Relaxed structures from a DFT study of randomly placed Mo atoms on W sites in W (Im-3m); 25.0 per 100 lattice sites

They can include metastable forms, forms that only their symmetry keeps from distorting, and reference structures, such as a clean host or a free molecule. Many lattices were held, and may come from another functional. Learned potentials proposed many of the starting structures, and made any amorphous part.

A periodic cell (50 Mo and 150 W atoms), relaxed in PBEsol with the lattice free:
200
Lattice="-3.1336 -6.2666 -12.5464 3.1345 -12.5374 6.2751 -14.137 -1.5704 4.7158" pbc="T T T"
Mo -4.704 -7.834 -10.978
W -6.276 -9.398 -9.407
Mo -3.137 -9.4 -9.406
W -6.273 -6.272 -9.405
W -3.138 -6.27 -9.406
W -1.567 -14.108 -7.84
W -7.85 -10.967 -7.834
W -4.708 -10.963 -7.838
W -1.569 -10.966 -7.844
W -14.135 -7.837 -7.834
Mo -10.989 -7.837 -7.835
W -7.846 -7.836 -7.834
W -4.707 -7.835 -7.837
Mo -1.568 -7.832 -7.839
W -4.71 -4.706 -7.837
W -6.28 -15.669 -6.262
W -3.139 -15.67 -6.27
W -12.561 -12.536 -6.262
W -9.422 -12.54 -6.263
W -6.282 -12.54 -6.265
W -3.14 -12.536 -6.273
Mo -15.701 -9.403 -6.26
W -12.561 -9.4 -6.263
W -9.42 -9.401 -6.264
Mo -6.276 -9.403 -6.268
W -3.136 -9.4 -6.268
W -12.565 -6.271 -6.268
W -9.424 -6.267 -6.264
Mo -6.276 -6.269 -6.266
Mo -3.141 -6.27 -6.269
W -7.85 -17.237 -4.694
W -4.714 -17.239 -4.698
W -1.572 -17.239 -4.704
W -14.136 -14.106 -4.694
Mo -10.994 -14.104 -4.694
Mo -7.851 -14.104 -4.695
Mo -4.711 -14.103 -4.698
W -1.572 -14.101 -4.702
W -14.132 -10.969 -4.693
W -10.991 -10.97 -4.694
W -7.85 -10.971 -4.696
W -4.709 -10.975 -4.7
W -1.57 -10.968 -4.703
W -14.134 -7.839 -4.69
W -10.996 -7.832 -4.695
W -7.85 -7.832 -4.699
Mo -4.706 -7.836 -4.699
W -1.566 -7.832 -4.7
W -7.849 -4.7 -4.7
Mo -4.711 -4.7 -4.702
W -1.568 -4.705 -4.709
W -9.425 -18.81 -3.131
W -6.282 -18.808 -3.126
W -12.563 -15.672 -3.125
Mo -9.425 -15.672 -3.131
W -6.28 -15.664 -3.126
W -3.14 -15.67 -3.13
W -0.005 -15.67 -3.132
W -12.564 -12.543 -3.128
Mo -9.424 -12.538 -3.129
W -6.28 -12.54 -3.128
Mo -3.138 -12.537 -3.133
W -0.002 -12.536 -3.131
Mo -12.562 -9.404 -3.128
W -9.421 -9.399 -3.13
W -6.274 -9.403 -3.131
W -3.14 -9.404 -3.135
Mo -0.001 -9.402 -3.136
W -15.705 -6.272 -3.121
Mo -12.563 -6.269 -3.128
W -9.423 -6.264 -3.128
W -6.273 -6.267 -3.136
Mo -3.14 -6.267 -3.136
Mo -6.277 -3.135 -3.135
W -3.14 -3.133 -3.14
W -14.134 -17.241 -1.558
W -10.993 -17.238 -1.562
W -7.857 -17.235 -1.566
W -4.713 -17.242 -1.56
Mo -14.137 -14.105 -1.556
W -10.992 -14.107 -1.56
Mo -7.853 -14.102 -1.563
Mo -4.712 -14.102 -1.564
W -1.577 -14.103 -1.562
W -14.134 -10.968 -1.56
W -10.995 -10.975 -1.563
W -7.855 -10.972 -1.564
Mo -4.712 -10.973 -1.565
Mo -1.572 -10.969 -1.566
W -14.131 -7.836 -1.556
Mo -10.993 -7.836 -1.56
W -7.849 -7.835 -1.562
W -4.707 -7.835 -1.563
W -1.574 -7.836 -1.568
W -14.128 -4.707 -1.557
Mo -10.99 -4.701 -1.56
W -7.848 -4.7 -1.562
W -4.711 -4.698 -1.564
W -1.569 -4.7 -1.57
W -1.566 -1.563 -1.573
W -12.565 -18.807 0.016
W -12.564 -15.673 0.01
Mo -9.425 -15.674 0.008
W -6.285 -15.67 0.005
Mo -3.142 -15.673 0.005
Mo -0.009 -15.671 0.004
W -12.565 -12.54 0.01
W -9.425 -12.54 0.009
W -6.282 -12.541 0.004
Mo -3.142 -12.536 0.002
W -0.005 -12.533 0.001
W -12.562 -9.405 0.009
W -9.43 -9.402 0.005
W -6.28 -9.409 0.006
Mo -3.141 -9.403 0
W 0 -9.405 -0.002
Mo -12.56 -6.273 0.007
W -9.427 -6.272 0.005
W -6.28 -6.268 0.005
W -3.139 -6.264 0.004
W 0 -6.271 -0.002
Mo -9.423 -3.134 0.005
W -6.279 -3.132 0.007
W -3.138 -3.13 0.002
W 0 -3.132 -0.001
W 0 -0.001 0.002
W -10.995 -17.24 1.582
W -7.861 -17.239 1.576
W -10.995 -14.11 1.576
W -7.854 -14.107 1.578
W -4.712 -14.106 1.572
W -1.582 -14.099 1.568
W 1.567 -14.104 1.566
W -10.997 -10.97 1.576
W -7.856 -10.971 1.574
Mo -4.714 -10.975 1.574
W -1.58 -10.969 1.567
W -14.132 -7.838 1.578
Mo -10.995 -7.837 1.578
W -7.855 -7.84 1.573
W -4.711 -7.841 1.572
W -1.575 -7.842 1.567
W -14.132 -4.707 1.571
W -10.995 -4.698 1.571
W -7.857 -4.7 1.572
W -4.715 -4.698 1.575
W -1.569 -4.698 1.571
Mo -7.853 -1.57 1.574
Mo -4.715 -1.568 1.573
W -6.288 -15.674 3.146
W -12.561 -12.54 3.147
W -9.427 -12.539 3.15
W -6.286 -12.541 3.146
W -3.148 -12.537 3.143
W -0.009 -12.536 3.135
Mo -12.565 -9.407 3.149
Mo -9.427 -9.405 3.146
W -6.283 -9.407 3.142
W -3.144 -9.406 3.141
W -0.004 -9.409 3.139
W -12.563 -6.271 3.147
W -9.428 -6.272 3.142
W -6.285 -6.272 3.142
W -3.143 -6.268 3.141
W -0.005 -6.271 3.138
W -12.568 -3.134 3.141
W -9.428 -3.134 3.143
W -6.285 -3.133 3.144
W -12.565 -15.675 3.152
Mo -9.427 -15.673 3.151
W -10.998 -14.109 4.717
W -7.86 -14.107 4.72
Mo -4.716 -14.106 4.714
W -1.577 -14.106 4.709
W -10.996 -10.971 4.715
W -7.858 -10.97 4.715
W -4.716 -10.971 4.718
Mo -1.578 -10.973 4.712
W 1.566 -10.974 4.705
W -10.996 -7.841 4.717
W -7.859 -7.841 4.711
W -4.717 -7.838 4.711
W -1.577 -7.839 4.707
W -10.998 -4.703 4.716
W -7.856 -4.704 4.711
Mo -9.429 -15.674 6.282
Mo -12.567 -12.539 6.283
Mo -9.43 -12.539 6.282
W -6.288 -12.54 6.284
W -3.147 -12.542 6.282
W -0.006 -12.54 6.274
W -12.568 -9.409 6.284
Mo -9.429 -9.405 6.285
W -6.29 -9.402 6.284
W -12.568 -6.269 6.285
W -7.861 -14.108 7.847
Mo -11.002 -14.108 7.85
W -10.998 -10.974 7.853
W -7.859 -10.974 7.852
Mo -9.431 -12.541 9.42

A periodic cell (50 Mo and 150 W atoms), relaxed in PBEsol with the lattice free:
200
Lattice="0.0059 -6.2617 -12.5432 -12.554 -6.272 3.1468 -6.2787 12.5527 -6.2833" pbc="T T T"
Mo -7.841 4.718 -17.256
W -12.551 0.02 -15.681
W -9.412 3.15 -15.686
W -12.553 3.151 -15.686
W -6.273 3.151 -15.684
W -6.276 6.282 -15.689
W -17.258 -1.552 -14.109
W -10.98 -1.55 -14.113
W -4.702 -1.556 -14.115
Mo -14.12 -1.548 -14.111
W -7.839 -1.55 -14.113
W -17.262 1.582 -14.112
W -14.12 1.585 -14.114
Mo -10.98 1.586 -14.115
W -7.842 1.583 -14.112
W -4.704 1.581 -14.118
W -10.982 4.715 -14.116
Mo -7.846 4.714 -14.116
Mo -4.707 4.718 -14.119
W -6.276 6.287 -12.553
Mo -15.689 -3.121 -12.543
W -12.554 -3.122 -12.545
W -9.411 -3.123 -12.543
W -6.27 -3.121 -12.543
W -3.134 -3.12 -12.543
Mo -15.688 0.014 -12.542
W -12.552 0.016 -12.543
W -9.415 0.017 -12.542
Mo -6.272 0.012 -12.545
W -3.132 0.011 -12.546
W -9.413 3.147 -12.545
W -15.692 3.152 -12.544
Mo -12.552 3.151 -12.544
W -6.274 3.151 -12.548
W -9.412 6.281 -12.547
W -14.122 -7.829 -10.972
W -10.983 -7.825 -10.971
Mo -7.841 -7.833 -10.97
W -4.704 -7.837 -10.973
W -14.121 -4.693 -10.974
W -10.983 -4.695 -10.976
W -7.84 -4.694 -10.976
W -4.703 -4.696 -10.973
W -1.564 -4.695 -10.974
W -14.12 -1.554 -10.975
W -10.985 -1.557 -10.976
W -7.843 -1.553 -10.976
Mo -4.703 -1.558 -10.974
Mo -1.565 -1.556 -10.977
W -17.266 1.58 -10.976
W -14.12 1.582 -10.977
Mo -10.983 1.584 -10.977
W -7.844 1.58 -10.977
W -4.705 1.576 -10.98
W -14.118 4.716 -10.978
Mo -10.981 4.718 -10.979
Mo -7.842 4.717 -10.981
W -4.706 4.719 -10.984
Mo -7.842 7.854 -10.987
W -12.549 -9.396 -9.398
W -9.411 -9.398 -9.399
W -12.551 -6.261 -9.4
W -9.413 -6.263 -9.403
W -6.275 -6.266 -9.402
W -3.134 -6.267 -9.404
W -15.69 -3.125 -9.406
Mo -12.552 -3.129 -9.406
W -9.412 -3.128 -9.405
W -6.272 -3.125 -9.405
W -3.136 -3.121 -9.408
W -15.69 0.013 -9.41
W -12.551 0.014 -9.411
W -9.417 0.012 -9.408
Mo -6.276 0.009 -9.408
W -3.135 0.006 -9.41
Mo -9.411 3.147 -9.413
W -6.274 3.147 -9.411
W -3.136 3.144 -9.412
W -15.692 3.152 -9.409
Mo -12.552 3.15 -9.412
W -12.553 6.285 -9.414
W -9.412 6.287 -9.416
W -6.276 6.289 -9.418
Mo -6.276 9.42 -9.419
W -10.979 -7.828 -7.83
W -7.841 -7.832 -7.828
W -14.12 -4.696 -7.832
W -10.981 -4.698 -7.832
W -7.845 -4.697 -7.834
W -4.699 -4.696 -7.836
W -1.566 -4.698 -7.838
W -14.12 -1.556 -7.839
W -10.983 -1.562 -7.838
W -7.846 -1.558 -7.84
W -4.704 -1.56 -7.837
Mo -1.566 -1.559 -7.841
Mo -17.264 1.583 -7.841
W -14.121 1.581 -7.843
Mo -10.983 1.58 -7.843
W -7.844 1.579 -7.846
W -4.705 1.572 -7.842
W -17.262 4.719 -7.84
Mo -14.12 4.715 -7.845
W -10.981 4.713 -7.848
W -7.845 4.72 -7.844
W -4.707 4.718 -7.844
Mo -10.986 7.852 -7.849
W -7.84 7.854 -7.848
W -12.554 -9.398 -6.262
Mo -12.548 -6.26 -6.262
Mo -9.411 -6.262 -6.265
W -6.271 -6.266 -6.262
W -12.55 -3.128 -6.266
Mo -9.415 -3.13 -6.268
W -6.277 -3.13 -6.271
Mo -3.133 -3.127 -6.272
W 0.002 -3.129 -6.273
W -15.694 0.013 -6.269
W -12.552 0.009 -6.273
W -9.416 0.01 -6.276
Mo -6.275 0.005 -6.271
W -3.134 0.005 -6.274
W -15.694 3.146 -6.273
W -12.552 3.146 -6.276
W -9.413 3.144 -6.277
W -6.275 3.144 -6.276
W -3.14 3.146 -6.275
Mo -15.693 6.283 -6.275
W -12.551 6.28 -6.279
W -9.416 6.286 -6.278
Mo -6.275 6.284 -6.28
W -9.414 9.412 -6.276
Mo -6.271 9.417 -6.279
W -10.983 -7.83 -4.695
W -14.12 -4.697 -4.695
Mo -10.983 -4.697 -4.697
Mo -7.844 -4.699 -4.696
W -4.701 -4.696 -4.702
W -14.124 -1.558 -4.698
W -10.982 -1.563 -4.7
W -7.847 -1.563 -4.705
W -4.707 -1.567 -4.704
Mo -1.565 -1.565 -4.702
Mo -17.261 1.58 -4.702
W -14.125 1.578 -4.704
W -10.985 1.576 -4.702
W -7.844 1.573 -4.706
W -4.705 1.571 -4.706
Mo -17.262 4.713 -4.706
W -14.122 4.715 -4.709
W -10.986 4.714 -4.707
W -7.849 4.713 -4.709
Mo -4.709 4.713 -4.712
W -14.125 7.847 -4.71
Mo -10.988 7.849 -4.71
Mo -7.846 7.849 -4.707
W -4.706 7.852 -4.713
W -12.551 -6.266 -3.126
W -9.411 -6.265 -3.13
Mo -12.552 -3.13 -3.128
W -9.412 -3.134 -3.131
W -6.277 -3.132 -3.135
W -3.135 -3.134 -3.131
Mo -15.693 0.01 -3.13
W -12.555 0.004 -3.132
W -9.413 0.001 -3.134
W -6.275 0.001 -3.133
W -3.137 -0.002 -3.138
W -15.694 3.148 -3.139
W -12.558 3.144 -3.134
W -9.415 3.141 -3.136
W -6.276 3.143 -3.141
Mo -3.139 3.141 -3.143
W -18.83 6.279 -3.138
W -15.696 6.279 -3.137
W -9.416 6.283 -3.141
W -6.275 6.278 -3.146
W -3.142 6.273 -3.145
W -14.12 -4.697 -1.56
W -10.982 -4.699 -1.56
W -7.846 -4.701 -1.556
Mo -14.124 -1.564 -1.565
W -10.984 -1.567 -1.562
Mo -7.845 -1.567 -1.564
W -4.707 -1.571 -1.562
W -1.563 -1.573 -1.565
W -14.128 1.573 -1.567
W -10.986 1.568 -1.564
W -7.845 1.572 -1.567
W -4.707 1.572 -1.568
W -1.571 1.57 -1.569
W -12.554 -6.269 0.012
W -12.556 -3.133 0.007
W -9.416 -3.131 0.008
Mo -6.278 -3.137 0.005
Mo -12.56 0.002 0.001
W -9.415 0 0.002
W -6.277 -0.002 0.003
W -3.137 -0.003 0.001
Mo -10.985 -4.701 1.578

A periodic cell (50 Mo and 150 W atoms), relaxed in PBEsol with the lattice free:
200
Lattice="0.0009 12.5556 6.277 -0.0003 6.2793 -12.5567 -15.6706 -0.0007 -0.0008" pbc="T T T"
W -12.535 6.278 -12.554
W -14.104 7.846 -10.986
W -7.839 7.847 -10.99
Mo -4.701 7.846 -10.988
W -1.569 7.844 -10.989
W -10.97 7.85 -10.986
W -12.535 6.279 -9.418
W -9.404 6.277 -9.418
W -6.268 6.279 -9.418
W -3.132 6.28 -9.418
Mo -0.002 6.28 -9.418
W -12.541 9.418 -9.414
W -9.406 9.419 -9.416
W -6.266 9.418 -9.422
Mo -3.131 9.415 -9.42
W -0.003 9.415 -9.417
W -14.103 4.709 -7.851
Mo -1.569 7.85 -7.851
W -4.696 10.986 -7.853
W -1.57 10.989 -7.851
W -14.104 14.128 -7.853
W -7.833 14.124 -7.85
W -4.697 14.124 -7.855
Mo -10.971 4.706 -7.849
W -7.84 4.704 -7.848
W -4.698 4.708 -7.847
Mo -1.566 4.709 -7.849
Mo -14.102 7.849 -7.849
W -10.97 7.847 -7.848
W -7.837 7.847 -7.848
W -4.7 7.851 -7.848
W -14.108 10.991 -7.849
Mo -10.973 10.988 -7.847
W -7.832 10.985 -7.85
W -10.969 14.128 -7.848
Mo -1.57 14.128 -7.848
W -3.132 3.14 -6.279
W 0 3.141 -6.281
W -12.54 6.277 -6.28
W -9.404 6.276 -6.277
W -6.268 6.278 -6.277
W -3.129 6.281 -6.282
W -0.002 6.283 -6.281
W -12.537 9.418 -6.28
W -9.405 9.422 -6.276
W -6.268 9.419 -6.279
W -3.132 9.418 -6.278
Mo -0.001 9.42 -6.281
Mo -12.537 12.558 -6.281
W -9.405 12.555 -6.28
W -6.265 12.555 -6.279
W -3.132 12.557 -6.281
W -0.002 12.561 -6.281
W -12.538 15.695 -6.277
W -9.403 15.694 -6.28
W -6.266 15.695 -6.282
W -3.13 15.694 -6.285
W 0 15.694 -6.281
W -9.399 18.832 -6.278
W -14.104 4.708 -4.715
Mo -10.969 4.705 -4.711
W -7.836 4.703 -4.706
W -4.699 4.708 -4.709
W -1.566 4.712 -4.709
W -14.106 7.846 -4.709
W -10.971 7.848 -4.71
W -7.838 7.849 -4.709
W -4.697 7.848 -4.708
W -1.564 7.851 -4.711
W -14.104 10.989 -4.712
W -10.974 10.991 -4.706
W -7.838 10.988 -4.709
Mo -4.698 10.987 -4.709
W -1.563 10.989 -4.708
Mo -14.102 14.126 -4.708
W -10.971 14.122 -4.71
W -7.837 14.126 -4.712
Mo -4.699 14.125 -4.713
W -1.567 14.127 -4.705
W -14.109 17.265 -4.705
Mo -10.968 17.262 -4.711
W -7.832 17.263 -4.711
W -4.698 17.264 -4.712
W -1.567 17.263 -4.709
W -12.536 3.138 -3.14
W -9.403 3.134 -3.141
Mo -6.267 3.138 -3.137
W -3.133 3.14 -3.138
W -0.001 3.14 -3.136
W -12.534 6.275 -3.141
W -9.402 6.272 -3.139
W -6.268 6.28 -3.136
W -3.134 6.28 -3.138
Mo -0.002 6.279 -3.139
W -12.539 9.419 -3.141
Mo -9.403 9.419 -3.14
W -6.268 9.421 -3.14
W -3.131 9.416 -3.136
W 0.001 9.42 -3.136
W -15.666 12.557 -3.14
Mo -12.534 12.557 -3.14
Mo -9.403 12.556 -3.142
W -6.268 12.555 -3.142
W -3.133 12.556 -3.138
W -12.535 15.692 -3.141
Mo -9.403 15.693 -3.142
W -6.267 15.692 -3.142
W -3.13 15.695 -3.138
W 0.002 15.691 -3.138
W -14.102 1.567 -1.57
W -10.968 1.568 -1.569
Mo -7.833 1.567 -1.572
Mo -4.702 1.567 -1.571
W -1.571 1.569 -1.567
W -14.105 4.709 -1.574
Mo -10.968 4.704 -1.572
W -7.834 4.701 -1.572
W -4.7 4.707 -1.57
W -1.573 4.71 -1.565
W -14.103 7.842 -1.571
W -10.971 7.847 -1.574
W -7.836 7.849 -1.571
Mo -1.567 7.849 -1.569
W -4.699 7.851 -1.565
Mo -14.104 10.989 -1.571
W -10.969 10.993 -1.573
W -7.833 10.992 -1.571
W -4.7 10.989 -1.568
W -1.566 10.99 -1.568
Mo -14.101 14.126 -1.572
Mo -10.969 14.128 -1.573
W -7.836 14.126 -1.575
W -4.7 14.125 -1.571
Mo -1.567 14.124 -1.568
W -6.267 0.002 -0.004
Mo -0.002 -0.001 0.001
W -12.539 3.139 -0.001
Mo -9.403 3.136 -0.002
W -6.263 3.135 0.001
Mo -3.132 3.137 0.001
W -0.004 3.141 0.003
W -12.535 6.277 -0.005
W -9.403 6.276 -0.006
W -6.267 6.273 -0.001
Mo -3.134 6.279 0.003
W -0.006 6.279 0.004
W -12.538 9.421 -0.006
W -9.402 9.419 -0.005
Mo -6.267 9.417 -0.002
W -3.128 9.416 0.004
W -0.001 9.413 0.001
W -12.534 12.558 -0.007
Mo -9.4 12.558 -0.006
W -6.269 12.558 -0.001
W -3.135 12.558 0.003
Mo 0.001 12.555 -0.002
W -12.532 15.69 -0.007
W -9.403 15.691 -0.002
W -6.27 15.692 -0.002
W -14.105 4.711 1.571
W -10.971 4.706 1.568
W -7.839 4.703 1.564
Mo -4.699 4.706 1.566
W -1.571 4.707 1.573
W -14.105 7.848 1.568
W -10.967 7.846 1.566
W -7.834 7.847 1.567
W -4.697 7.85 1.569
Mo -1.568 7.85 1.572
W -14.106 10.988 1.568
W -10.967 10.991 1.564
W -7.834 10.991 1.567
Mo -4.699 10.989 1.574
W -1.565 10.988 1.57
W -14.103 14.126 1.564
Mo -10.968 14.126 1.568
Mo -7.834 14.126 1.57
Mo -4.699 14.125 1.571
W -1.566 14.124 1.569
W -12.536 6.277 3.138
W -9.404 6.277 3.136
W -6.265 6.274 3.132
Mo -3.132 6.278 3.136
Mo -0.003 6.279 3.14
W -12.535 9.417 3.137
W -9.399 9.418 3.134
W -6.267 9.417 3.136
Mo -3.132 9.417 3.135
Mo 0 9.417 3.139
W -12.537 12.556 3.137
W -9.398 12.559 3.138
W -6.265 12.555 3.136
W -3.134 12.557 3.14
W -0.001 12.555 3.141
W -14.102 10.983 4.711
W -10.967 10.988 4.704
Mo -7.832 10.988 4.705
Mo -4.701 10.985 4.706
Mo -1.569 10.984 4.706
W -3.134 12.553 6.275
